{"compound": "CsLi2BiBr6", "space_group": "R-3", "system": "Na substituting for Li, 1 in 6", "method": "SOGGA", "calculated largest gap near EF [eV]": 3.333, "calculated E_LUMO − E_HOMO [eV]": 3.333}
{"compound": "GaAgP2Se6", "space_group": "P-31c, No. 163", "system": "Ga-site Sn, 1/4 substitution", "method": "rVV10", "remark": "doubtful: the result may have an error that comes from the set-up or the analysis", "calculated largest gap near EF [eV]": 0.201, "experiment": "undoped GaAgP2Se6 (β, trigonal): band gap = 1.91 eV"}
{"compound": "ScGa3Al2N6", "space_group": "P-4m2", "system": "neutral Ga-on-Al antisite, 48-atom cell", "method": "DSH", "calculated largest gap near EF [eV]": 4.154, "calculated E_LUMO − E_HOMO [eV]": 4.154}
{"compound": "PZT 50/50", "space_group": "R3m, No. 160", "system": "Pb-site Au (site 2 of 2), 1/8 substitution", "method": "r²SCAN+rVV10", "calculated largest gap near EF [eV]": 1.717, "calculated E_LUMO − E_HOMO [eV]": 0.635}